Simulation summary

A (100)-oriented slab of Nb₂In₅ (thickness ≈ 10 Å, Ga substituted for the outermost In) was studied in DFT-PBEsol, where its mean distance to the nearest neighbour equals 2.820 Å, its height between the outermost atoms equals 8.626 Å and its distance from a replaced site to the nearest atom of the rest of the film equals 2.671 Å.
Within DFT-r2SCAN, the YAgSi(100) surface [Pnma] (14.1 Å thick layer) is found to have a mean distance to the nearest neighbour of 2.726 Å, a distance between the film's outermost nuclei of 13.52 Å and a shortest distance between two atoms of 2.611 Å.